{"formula": "SiO₂ on a Si(001) substrate (model #3)", "case": "Si dangling bond (backed by three Si, a centre of the Pb family) with P in place of the Si near the interface, 0.9 Å into the Si from interface 1", "xc": "DFT-HSE06", "remark": "one site in one model; shallow levels aren't counted", "charge state stable for all Fermi levels in the Si band gap [e]": 0.00}
{"formula": "O interstitial near the interfaces of a HfO₂/SiO₂/Si(001) gate stack", "case": "0.8 Å into the Si from interface 1, the upper (001) face of Si against SiO2, bonded to 2 Si at charge 0", "xc": "DFT-r2SCAN", "remark": "one site in one model; shallow levels aren't counted", "charge state stable for all Fermi levels in the Si band gap [e]": 0.00}
{"formula": "Si4O5N2 on Si(001)", "case": "Si dangling bond (backed by three Si, a model of the Pb1 centre) with added SH near the interface, 1.1 Å into the Si from interface 2", "xc": "DFT-HSE06", "remark": "one site in one model; shallow levels aren't counted; a lower structure may be missing", "charge state stable for all Fermi levels in the Si band gap [e]": 0.00}